KTlMgF4 [I4mm]
functional: r²SCAN
energy offset between the first and second valence bands: 1.80 eV

C13H11AgClN3 [P-1]
functional: r²SCAN+rVV10
energy offset between the first and second valence bands: 0.14 eV

C13H18N2O2S [P-1]
functional: r²SCAN+rVV10
energy offset between the first and second valence bands: 0.02 eV

BiScS2 [P1]
functional: r²SCAN+rVV10
energy offset between the first and second valence bands: 0.92 eV

BaPb2Se3 [Immm]
functional: r²SCAN+rVV10
energy offset between the first and second valence bands: 0.36 eV

Cs3NaAg2P2 [Pm]
functional: r²SCAN+rVV10
energy offset between the first and second valence bands: 0.17 eV

C10H8BrNO2 [P-1]
functional: r²SCAN+rVV10
energy offset between the first and second valence bands: 0.31 eV

Rb3La2PmSe6 [C2/m]
functional: r²SCAN+rVV10
energy offset between the first and second valence bands: 0.00 eV